Computed values

Q: What does HSE06 + Boltzmann transport with a constant mean free path give for trigonal Ti3O [P-31c] (cell and coordinates from the r²SCAN meta-GGA) (remark: the same calculation in r2SCAN missed its lab check; the mean Hall coefficient's sign depends on the scattering that is assumed; so anisotropic that a polycrystal's value can lie far from the mean)?
A: The normal Hall coefficient at 295 K (low field along a, negative for n-type conduction) is -7.24 ×10⁻¹⁰ m³/C, the normal Hall coefficient at 295 K in a weak magnetic field parallel to c (negative for n-type conduction) is 18.6 ×10⁻¹⁰ m³/C and the direction-averaged ordinary low-field Hall coefficient R_H at 295 K (negative for electrons) is 1.38 ×10⁻¹⁰ m³/C.

Q: What does ωB97X-D3(BJ) give for gaseous TiF3⁻ (singlet, anion of: titanium trifluoride)?
A: The zero-point energy is 0.126 eV.

Task: estimate the r²SCAN result for Ge on Si's site next to interstitial Na in alpha-quartz SiO2 [P3221] (charge +1, atom: Na with 6 O at 2.18 to 2.50 Å and 2 Si at 2.79 to 2.82 Å, part of the defect).
Answer: ground-state Bader charge of Na 0.87 e

Task: estimate the rev-vdW-DF2 result for the molybdenum (110) surface with adsorbed N(CH3)2 (slab cell with a surface area of 1.12 nm²).
Answer: work function Φ at 0.9 nm⁻² 4.25 eV, average net Bader charge on each adsorbate at 0.9 nm^-2 -0.52 e, work function Φ at 1.8 nm⁻² 3.81 eV, average net Bader charge on each adsorbate at 1.8 nm^-2 -0.54 e, work function Φ at 2.7 nm⁻² 3.48 eV and average net Bader charge on each adsorbate at 2.7 nm^-2 -0.56 e

Task: estimate the rev-vdW-DF2 result for the band of the Al-O stretch of OH bonded to two Al (mixed with the motion of the slab's own bonds; one mode per cell) at the reacting site after the step O-H* + SiMe3Cl → O-SiMe3* + HCl on hydroxylated α-Al2O3(0001), with 15.3 bridging OH per nm² (1.4 nm² cell) (remark: not checked against measurements; the product may have lower forms; less sure, as it couples to atoms that were held).
Answer: IR intensity per cell from the dynamic dipole normal to the surface 3.1 km/mol

Task: estimate the r2SCAN+rVV10 result for the reaction Al-O + H2O → Al-OH + H-O of one molecule with one Al-O bond in amorphous phase of Al2SiO5 (for cleavage of one 1.7 Å bond chosen for its low transition- and final-state energies, with attack on Al bound to 4 O and the leaving O bridging 2 Al at 126°) (remark: barely checked against measurements; a learned potential made the glass; other bonds change too; probably about 0.2 eV too low, to judge by coupled cluster on molecules; the search is unsure in glasses with a metal; the attacked bond doesn't fully break).
Answer: energy of the transition state with respect to the separated reactants (free molecule and glass) -1.18 eV

Q: What does LAK on r2SCAN geometries give for an O atom (bonded to 2 In and 2 Zn; 3.05 Å from the defect) at an O vacancy (charge 0; the missing O was bonded to 2 In, 1 Ga and 1 Zn; nearest metals Ga at 1.7 Å, In at 2.1 Å, In at 2.4 Å, Zn at 2.7 Å and Zn at 2.9 Å) in amorphous 2:1:3 indium-gallium-zinc oxide (remark: such values missed their lab check; a learned potential made the glass; it may ionize in a larger cell; the sign means little, as η is near 1)?
A: The ¹⁷O QCC (C_Q) is -3.05 MHz.

Task: estimate the HSE06 (relaxed in HSE06) result for interstitial O in amorphous InGaZnO4 (at a site where it rests at charge 0 as a peroxide ion, with O bonded to Zn at 2.05 Å, Ga at 2.07 Å, and O bonded to Ga at 1.95 Å, Zn at 2.10 Å, In at 2.28 Å, Fermi level at the conduction band minimum, against ½O2) (remark: a learned potential made the glass; not checked against measurements, and a related check on crystals missed; one site in one model).
Answer: defect formation energy, q = 0 1.12 eV, defect formation energy, q = -1 -0.02 eV and defect formation energy, q = -2 -1.25 eV

Task: estimate the DD-PBE0 on r2SCAN+rVV10 geometries result for rutile-phase TiO2 (P42/mnm film in (001) orientation, strained -0.5% along both in-plane directions) (remark: not checked against measurements).
Answer: calculated E_g 3.00 eV

Task: estimate the RPBE//rev-vdW-DF2 result for further H atom added to Ru(0001) with an existing H coverage of 5.0 atoms nm⁻² (slab cell with a surface area of 1.59 nm²) (remark: the same calculation in rev-vdW-DF2 missed its lab check on clean surfaces).
Answer: formation energy with H2(g) as the reference state -0.44 eV

Task: estimate the r2SCAN-D4/SMD//B3LYP-D4 with no outer waters result for [VOF4(H2O)]⁻ + HF = [VF5(OH)]⁻ + H2O (aqueous) (remark: not checked against measurements, and ωB97M-V/SMD's mean absolute error on binding constants is 8.1 log units).
Answer: logarithm of the equilibrium constant (log_10 K) at 25 °C -10.3

Task: estimate the PBE0-D3(BJ) result for the gas-phase reaction Ru(hfac)2(CO)2 → Ru(hfac)(CO)2 + hfac (hfac: hexafluoroacetylacetonato) (remark: not checked against measurements).
Answer: BDE at 298 K 322.2 kJ/mol and reaction entropy at 298 K and 1 bar 240 J/(mol K)

Task: estimate the LAK on r2SCAN geometries result for the F-43m InAs host with beryllium incorporated at 1.56% of the indium lattice positions (2.8×10²⁰ cm⁻³) (periodic impurity array (q = 0), undoped r2SCAN+rVV10 latt. params., w/o SOC) (remark: not checked against measurements).
Answer: hole–dopant scattering potential (rms matrix element × cell volume) for states 0.45 Å⁻¹ apart and 0.17 eV from the band edge 18 eV Å³

Task: estimate the DFT-LDA result for ZrO2:Sm (6.25 cat%) in the monoclinic P21/c phase with compensating V_O on 1.56% of sites (fully relaxed, single Zr30Sm2O63 SQS) (remark: not checked against measurements).
Answer: energy relative to the polar orthorhombic Pca2_1 phase -23.4 meV per formula unit

Q: What does HSE06 on r2SCAN+rVV10 geometries give for antipolar o-HfO2 (Pbca) with 6.25% of cation sites occupied by Y and 6.25% by Nb (fully relaxed, single Hf28Y2Nb2O64 SQS) (remark: not checked against measurements)?
A: The energy relative to the polar orthorhombic Pca2_1 phase is -11.2 meV per formula unit.

Q: What does ωB97M-V//ωB97X-D3(BJ) give for gaseous SiMe(OMe)2 (name: dimethoxo(methyl)silicon)?
A: The Si 3p character of the excess-electron orbital in the relaxed anion is 48 %, the Si 3s character of the excess-electron orbital in the relaxed anion is 24 %, the C 2p character of the excess-electron orbital in the relaxed anion is 9 %, the O 2p character of the excess-electron orbital in the relaxed anion is 8 %, the H 1s character of the excess-electron orbital in the relaxed anion is 4 % and the RMS radius of the excess-electron orbital in the relaxed anion is 1.9 Å.